DFT results

We ran DFT-r2SCAN on MgCdZn2S4 in Pc and found that its incompressibility is 68 GPa.

We ran DFT-r2SCAN on ZnS2O6F2 in R-3 and found that its shear modulus G is 13 GPa and its tensile modulus is 30 GPa.

When the (100) surface of W4Co2C in Fd-3m is calculated with DFT-r2SCAN, the vacuum work function is 4.15 eV.

We ran DFT-r2SCAN on a (110) slab of Al2Ir3Ti in P4/mmm and found that its specific surface energy is 2.51 J m-2.

When AuBa2O4Sc in P4/mmm (face: (1 1 0)) is calculated with a search for surface states (r2SCAN), the calculated total in-gap energy width of surface states is 0.18 eV, the calculated band gap narrowing due to occupied surface states is 0.18 eV and the calculated energy depth to which empty surface states extend into the bandgap is 0.00 eV.

When barite-type BaCrO4 is calculated with r2SCAN+rVV10, with faces that a learned potential relaxed and DFT didn't, the 5 nm particle formation energy from slabs optimized with a machine learning potential rather than DFT is -2.575 eV atom⁻¹.

We ran DFT-r2SCAN on GaNiSr2 in R3m and found that its total magnetic moment per atom is 0.00 μ_B/atom.

When KSbTe2 in R-3m is calculated with DFT-HSE06, the calculated band gap is 1.21 eV.